W2SeTe3 (P3m1), Sb_Te center (site 3 of 3), substituted fraction x = 1/12; r2SCAN; computed widest gap near the Fermi level: 0.718 eV; computed gap between filled and empty levels: 0.000 eV
In3Al2As3Sb2 (Cm), Va_Al^× center (next to 3 As and 1 Sb), pure-element reservoirs, 30-atom supercell; PBE; defect formation energy: 3.03 eV
Si3C (R3m); GFN1-xTB (tight binding) (remark: doubtful: it relaxed to a cell whose proportions differ from the given one's by over 8%); density of states within about 0.4 eV of the Fermi level: 0.123 states/eV per atom
TaNb3CN3 (Pmm2), O_N center (next to 2 Nb and 4 Ta), 8.33% O substitution; PBEsol; lattice constant a: 2.861 Å; lattice constant b: 2.956 Å; lattice constant c: 10.21 Å; mean distance from the doped site to its 6 nearest neighbours: 2.256 Å; change in volume per atom: 0.117 %
Co3Ni3P2As4 (Cm); PBEsol; lattice constant a: 18.35 Å; lattice constant b: 3.386 Å; lattice constant c: 4.975 Å
ZrTiN2 (R-3m), Pb_Zr center, 14.3% Pb substitution; LDA; lattice constant a: 3.110 Å; lattice constant c: 15.27 Å; mean distance from the doped site to its 6 nearest neighbours: 2.410 Å; change in volume per atom: 3.108 %
Pb2SnSeTe2 (Imm2); PET-OMat-S (machine-learned potential) (remark: without LO-TO splitting); top optical phonon: 112 cm⁻¹
YLuO3 (P-3m1), (11-20) slab, 7.2 Å slab; PBE; ionization potential: 4.43 eV